[r2SCAN+D4] VSbO4 (vanadium antimonate) in C2/c: total magnetic moment per atom = 0.00 Bohr magnetons per atom
[HSE06] Sr2Si3O8 in P2_1/c: volume per atom = 14.4 A^3/atom
[r²SCAN] Nb4Os4SnSb3(111) slab in P-43m: γ_surf = 1.86 J m-2
[r²SCAN] KCuCO3 in C2/m: total magnetic moment per atom = 0.00 Bohr magnetons per atom
[r2SCAN+D4] AgTe in P-3m1: E_form = 0.09 eV per atom
[r²SCAN] ReCo8 in I4/mmm: E_form = 0.14 eV per atom
[r2SCAN+rVV10] Ni8PdCu in P4/m: calculated band gap = 0.00 eV
[r2SCAN+rVV10] CaMgSnS4 in Pnma: crystal density = 3.07 g/cm^3, energy above the convex hull of competing phases = 17 meV atom⁻¹, cohesive energy (E_coh) = 4.22 eV per atom
[r²SCAN] Hf3Sn2C2 in P-3m1: volume per atom = 17.3 A^3/atom
[r²SCAN] CaFe4P2 in P42/mnm, (100) surface: workfunction = 4.61 eV
[r2SCAN+rVV10] Lu2TiO5 in Cmcm: volume per atom = 13.9 A^3/atom
[r²SCAN] Cu3ZnAlSnO6(100) slab in C2: ionisation energy = 4.82 eV
[HSE06] ZnBeTe2 in Pna2_1: calculated min. direct gap = 2.74 eV, calculated fundamental gap including spin–orbit effects = 2.43 eV, crystal density = 5.38 g/cm^3, energy above the convex hull of competing phases = 14 meV atom⁻¹
[r2SCAN+rVV10, with faces that a learned potential relaxed and DFT didn't] LaInSb in P4/nmm: nanoparticle formation energy ΔEf at a size of 5 nm, using slab models relaxed only with a machine-learned interatomic potential = -0.800 eV per atom
[r2SCAN+rVV10] Ni3B (trinickel boride) in Pnma, (301) slab, ISPIN = 1: γ_surf = 3.06 J m-2
[r2SCAN+rVV10] Tl2In2SeS3 in C2/c: E_form = -0.67 eV per atom
[r²SCAN] Sc2Zr2Mn3Ni3Ru2 in P-6m2: crystal density = 7.53 g/cm^3, energy above the convex hull of competing phases = 99 meV atom⁻¹, cohesive energy (E_coh) = 5.01 eV per atom, total DOS at the Fermi energy = 0.77 per eV per atom
[derived from HSE06, and from the study of doping limits (r2SCAN, against HSE06's band edges)] NaLiMgSiTe4 in Pc: energy difference between the n-type and p-type doping limits = 0.48 eV
[r²SCAN] Mn4GaAlC2 in P-6m2, (10-11) surface: γ_surf = 1.69 J m-2
[the study of a defect (r2SCAN+rVV10, against HSE06's band edges)] Ge4Se3S in Pm, H in an interstitial position (H_i): defect formation energy (DFE) with EF at the center of the band gap, under defect-favoring growth conditions = 1.34 eV
[r²SCAN] Rb2CuP in Pnma: crystal density = 3.43 g/cm^3, cohesive energy (E_coh) = 2.54 eV per atom
[HSE06] CaRhTeO6 in P312: calculated min. direct gap = 1.74 eV
[r²SCAN] RbNbO2 in P6_3/mmc: crystal density = 6.43 g/cm^3, energy above the convex hull of competing phases = 131 meV atom⁻¹, cohesive energy (E_coh) = 5.40 eV per atom
[r²SCAN] MoCoGeAs in P2_1/m: shear modulus μ = 86 GPa, E-modulus = 222 GPa